We ran r²SCAN on a dilute Sc solute in ScW7Mo24 in Fm-3m (remark: with the Sc on Mo) and found that its dopant solution energy is -0.19 eV, its E_sol(dopant) at the solubility limit is -0.19 eV, its ΔV per solute atom is 2.5 Å³ and its E_b (solute–vacancy) is 0.05 eV.
We ran r²SCAN on the (100) surface of Ru2O5 (ruthenium oxide) in C2/c, monoclinic and found that its γ_surf is 1.10 J/m².